DFT results

CoGePtSi(010) surface in Pmc2<sub>1</sub>, 18.1-Å-thick slab by PBEsol → electron work function 4.71 eV
hexagonal Na3P in P63/mmc, Te substituting for P, 1 in 6 by rSCAN → theoretical width of the largest electronic gap close to E<sub>F</sub> 0.631 eV, theoretical E<sub>LUMO</sub> − E<sub>HOMO</sub> 0.000 eV